Computed values

| crystal | space group | method | volume per atom [Å³ per atom] |
|---|---|---|---|
| NpBr4 | I41/amd | SevenNet-0 (machine-learned potential) | 32.6 |
| Li2MnSiSe4 | I-42m, no. 121 | HSE | 23.3 |